DFT results

At the DFT-HSE06 level, a neutral Si-on-Mn antisite (site 1 of 2) in Mn4AuSiC2 [P-6m2] (32-atom cell, from the pure elements) (remark: doubtful: it includes the strain energy of another functional's geometry) shows a formation energy of 1.35 eV. According to SG4, a neutral vacancy on the Sn sublattice (site 1 of 4) in ordered Sn0.5Ge0.5Se0.125Te0.875 [P1] (32-atom cell, from the pure elements) (remark: doubtful: it includes the strain energy of another functional's geometry) has a formation energy of 1.09 eV. According to TPSS, a neutral vacancy on the Cd sublattice in pyrite-type cadmium peroxide (24-atom cell, Cd-rich) (remark: doubtful: it includes the strain energy of another functional's geometry) has a formation energy of 3.21 eV. According to MACE-MPA-0 (machine-learned potential), a neutral Pt-on-Al antisite (next to 6 Al, 4 Cu and 2 Pt) in Al3Cu2Pt3 [P4mm] (32-atom cell, from the pure elements) has a formation energy of -0.85 eV. According to DFT (LDA), a neutral vacancy on the Hf sublattice (next to 2 C and 2 N) in Hf8C2N3 [C2/m] (26-atom cell, from the pure elements) (remark: doubtful: it includes the strain energy of another functional's geometry) has a formation energy of 5.31 eV. At the rMS-RPBEl level, a neutral Ga vacancy (site 1 of 6) in Ga2TeS [Cm] (36-atom cell, from the pure elements) (remark: doubtful: it includes the strain energy of another functional's geometry) shows a formation energy of 2.22 eV. At the SG4 level, a neutral vacancy on the Al sublattice (13-fold site) in Al4Ir3 [R-3m] (28-atom cell, Al-rich) (remark: doubtful: it includes the strain energy of another functional's geometry) shows a formation energy of 3.73 eV. At the N12 level, a neutral Al-on-Mo antisite (next to 4 Al, 2 Cu and 8 Mo) in Al2CuMo5 [P-4m2] (32-atom cell, from the pure elements) (remark: doubtful: it includes the strain energy of another functional's geometry) shows a formation energy of -0.64 eV. At the r²SCAN+rVV10 level, a neutral native P interstitial in Al3Ga4P3As4 [R3m] (42-atom cell, from the pure elements) shows a formation energy of 3.21 eV. At the OFR2 level, a neutral Pd vacancy in SrMgPd2Ga [I-4m2] (25-atom cell, from the pure elements) (remark: doubtful: it includes the strain energy of another functional's geometry) shows a formation energy of 1.48 eV. According to PET-OMat-S (machine-learned potential), a neutral Co vacancy (next to 1 Al, 4 Co and 7 Cu) in Co4Cu7Al [Cm] (36-atom cell, from the pure elements) has a formation energy of 1.07 eV. According to DFT-PBEsol, a neutral vacancy on the Cu sublattice in Cu2USr2S5 [C2/m] (30-atom cell, from the pure elements) has a formation energy of 0.06 eV. At the mBEEF level, a neutral vacancy on the Pt sublattice in PtBa3O4 [I4/mmm] (32-atom cell, from the pure elements) (remark: doubtful: it includes the strain energy of another functional's geometry) shows a formation energy of 1.46 eV. At the r²SCAN+rVV10 level, a neutral vacancy on the Mo sublattice (site 2 of 3) in Mo3NbSSe7 [P3m1] (36-atom cell, from the pure elements) shows a formation energy of 5.73 eV. At the DFT (LDA) level, a neutral As vacancy (site 2 of 5) in GaAl5PAs5 [Pmm2] (24-atom cell, from the pure elements) (remark: doubtful: it includes the strain energy of another functional's geometry) shows a formation energy of 3.61 eV. According to DFT-r2SCAN, a neutral Ag vacancy (site 1 of 2) in MgAg6Bi [P-6m2] (24-atom cell, from the pure elements) has a formation energy of 0.41 eV.